First-principles data

* thermal ALD of ruthenium films on Ru(10$\bar{1}$5) from [Ru(acac)3] with consecutive O$_3$ and H$_2$ exposures, doses: 10 Pa for 2 s then 100 Pa for 10 s then 100 Pa for 10 s, with 5 s purges, acac: acetylacetonate: a mean-field microkinetic model on optB88-vdW//rev-vdW-DF2 (worse than guessing on published processes) (remark: this model missed its lab check; every site acts as a step edge in the model; the precursor already loosens a ligand as it lands; the model has no sink for the precursor's carbon, so any that stays limits growth; no growth of Ru; that may be false, as this functional puts deposition too far uphill; not yet steady) net Ru atom uptake per ALD cycle at 100 °C 0.0097 atoms/nm²